First-principles data

At the collision-limit rate theory on ωB97M-V//ωB97X-D3(BJ) level, the formation of Sc(N(CH3)2)Br2 and SiH3Br from ScBr3 and SiH3N(CH3)2 by gas-phase ligand exchange (remark: not checked against measurements; no saddle was found, and the real rate may be far lower; the pair may be trapped as a complex) shows a log10 of an upper bound on the reaction probability per collision (100 °C, high-pressure limit) of -5.8, a log10 of an upper bound on the reaction probability per collision (200 °C, high-pressure limit) of -4.7, a log10 of an upper bound on the reaction probability per collision (300 °C, high-pressure limit) of -3.9 and a log10 of an upper bound on the reaction probability per collision (400 °C, high-pressure limit) of -3.4.

At the HISS level, near-interfacial V_O in an amorphous SiO2/InGaZnO4 bilayer, both layers amorphous (3.2 Å deep in the a-SiO2 layer measured from interface 1, bonded to 2 Si) (remark: one site in one model; a metastable level in HSE06; the same calculation in HSE06 missed its lab check) shows a transition level above valence band of amorphous InGaZnO4 (+1/0) of 1.59 eV.

At the PBEsol level, vacancy-compensated Ba-doped Pca2₁ Hf0.5Zr0.5O2, Ba on 3.12% of cation sites and vacancies on 1.56% of O sites ((111) film, +3% biaxial strain, Zr16Hf15BaO63 SQS cell, single domain, axis 1 = long axis, axis 3 ∥ P (fluorite reference)) (remark: not checked against measurements) shows a piezoelectric constant e31 of -3.39 C/m², a piezoelectric constant e32 of -2.31 C/m², a piezoelectric constant e15 of -0.64 C/m² and a piezoelectric constant e24 of 0.57 C/m².

According to RPBE on r2SCAN+rVV10 geometries, one Au atom on free-standing monolayer 1H-WS2 with one W vacancy (remark: the same calculation in r2SCAN+rVV10 missed its lab check; may not be converged) has an energy relative to the free atom (at the transition state for passing through) of -1.79 eV and an energy relative to an adatom on the pristine sheet (at the transition state for passing through) of -1.54 eV.

At the PBEsol on r2SCAN geometries level, the recoil ejection of Cl from the surface of Si(111), with one H on each top Si atom, then modified (H replaced by Cl: 2.6 per nm²) (kick along the outward normal to the Cl atom, which has 1 Cl-Si bond to the surface and is outermost, 1.15 nm² cell at 0 K) (remark: the same calculation in r2SCAN missed its lab check on differences between elements' cohesive energies) shows a frozen-atom removal energy (to take neutral Cl far away with every atom frozen) of 4.42 eV.

At the a mean-field microkinetic model on RPBE//rev-vdW-DF2 (worse than guessing on published processes) level, thermal ALD of CuAl2 on Al-terminated θ-CuAl2(001) from Cu(hfac)2, then AlI3, then H2 (doses: 10 Pa for 2 s then 100 Pa for 10 s then 100 Pa for 10 s, with 5 s purges, hfac: hexafluoroacetylacetonate) (remark: this model missed its lab check; the precursor already loosens a ligand as it lands; the model has no sink for the precursor's carbon, so any that stays limits growth; saturation is unsure, as dense layers rebuild the surface; etching; that may be false, as this functional puts deposition too far uphill; the amount may depend on the film's assumed reach; etching may be this functional's error) shows a net Al growth per cycle (400 °C) of -10 atoms/nm² and a net Cu growth per cycle (400 °C) of -5.0 atoms/nm².

At the transition-state theory on HSE06-D3(BJ)//r2SCAN+rVV10 level, the reaction Hf(MeCp)2Me(OMe) → Hf(MeCp)2(OMe)* + Me* (Hf(MeCp)2Me(OMe) = methoxo(methyl)bis(methylcyclopentadienyl)hafnium) on a-WO3 with 4.1 OH/nm² (W native oxide model) (1.46 nm² surface unit cell, gas-phase pressure of 10 Pa) (remark: r2SCAN+rVV10 missed its lab check on sticking probabilities; a lower path may exist; one patch of a glass that a learned potential made; with estimated vibrations) shows a log10 of the net rate per site in s⁻¹, ignoring competing reactions (150 °C) of -4.6, a log10 of the net rate per site in s⁻¹, ignoring competing reactions (250 °C) of -4.5, a log10 of the net rate per site in s⁻¹, ignoring competing reactions (350 °C) of -4.5 and a log10 of the net rate per site in s⁻¹, ignoring competing reactions (450 °C) of -4.6.

At the LAK on r2SCAN geometries level, a Zn atom (bonded to 5 O; 3.57 Å from the defect) at interstitial H (charge -1; as H on metal; nearest metals Ga at 1.6 Å, Ga at 2.5 Å, Ga at 2.8 Å, Ga at 3.0 Å and Ga at 3.3 Å) in amorphous oxide of Ga and Zn in the atomic ratio 5:1 (remark: such values missed their lab check; a learned potential made the glass; usually not the lowest form at this charge) shows a quadrupole coupling C_Q of ⁶⁷Zn of -8.8 MHz.